DFT results

Q: What does HSE06 ΔSCF on r2SCAN geometries give for Si on Al's site next to interstitial O in α-Al2O3 (R-3c) (charge +1, atom: O with 1 O at 1.42 Å, 1 Si at 1.65 Å and 1 Al at 2.19 Å, part of the defect) (remark: such values missed their lab check)?
A: The core-level O 1s binding-energy shift (relative to the perfect crystal) is 2.15 eV.

Task: estimate the PBE0-D3(BJ)//ωB97X-D3(BJ) result for the gas-phase conversion of MoO<sub>2</sub>Cl<sub>2</sub> to MoO<sub>2</sub>(SiHCl<sub>2</sub>)Cl via silylation by SiH<sub>2</sub>Cl<sub>2</sub> with release of HCl (remark: not checked against measurements).
Answer: activation enthalpy at 298 K (from separated reactants, singlet path) 148.3 kJ/mol

Q: What does r2SCAN+rVV10 give for the etch step (*O)3Si(CH3) + HF(g) + NH3(g) → (*O)3SiF + CH4(g) + NH3(g) (HF replacing CH3, with NH3 as the proton's relay) on a-SiO<sub>2</sub> with 4.1 Si-CH<sub>3</sub> groups/nm² (surface Si with pre-reaction bonds to O of 1.62, 1.64 and 1.67 Å and to C of 1.85 Å, of which the 1.85 Å one breaks, lateral cell area 1.45 nm²) (remark: this method missed its lab check on barriers; a lower path may exist; may include the release of crowding strain; one patch of a glass that a learned potential made; one site of one small amorphous model)?
A: The activation barrier (from the adsorbed state) is 2.10 eV, the transition-state energy (relative to the separated reactants) is 0.96 eV and the reverse barrier (from the adsorbed products) is 3.09 eV.

Task: estimate the optB88-vdW//rev-vdW-DF2 result for CH<sub>2</sub>CHCH<sub>2</sub> overlayer on Ru(0001) (slab area 1.02 × 10⁻¹⁴ cm² per cell).
Answer: mean formation energy per adsorbate (6.9 per nm², against CH4(g) and H2(g)) 2.88 eV

Task: estimate the a collision-limit estimate on ωB97M-V//PBE0-D3(BJ) with Lindemann falloff result for the gas-phase reaction Ru(EtCp)2 → Ru(EtCp) + EtCp (remark: not checked against measurements; unsure, as CCSD(T) disagrees).
Answer: log10 of an upper bound on the rate constant in s⁻¹ (300 °C, in 100 Pa of N2) -30.4

Q: What does r2SCAN meta-GGA give for an O atom (bonded to 2 Ga and 1 Zn at 1.89 to 1.97 Å) in non-crystalline In–Ga–Zn oxide with [In]:[Ga]:[Zn] = 2:3:1 (non-defective cell, melt-quench realization 2) (remark: such values missed their lab check; a learned potential made the glass; the sign means little, as η is near 1)?
A: The quadrupole coupling C_Q of ¹⁷O is -4.52 MHz and the field-gradient asymmetry η is 0.98.

Q: What does ωB97M(2)//PBE0-D3(BJ) give for the gas-phase reaction Zr(NEt2)(OMe)3 → ZrH(OMe)3 + EtN=CHMe (remark: not checked against measurements)?
A: The reaction enthalpy at 298 K is 169.7 kJ/mol.

Task: estimate the harmonic transition-state theory on r2SCAN+rVV10//rev-vdW-DF2 result for the dissociation of adsorbed CNH into adsorbed CN and H on Mo/N-terminated β-Mo<sub>2</sub>N(001) (remark: the same calculation in rev-vdW-DF2 missed its lab check on barriers; the program warned about an electronic state).
Answer: log10 of the forward rate constant in s⁻¹ (200 °C) 5.6, log10 of the forward rate constant in s⁻¹ (300 °C) 7.0 and log10 of the forward rate constant in s⁻¹ (400 °C) 7.9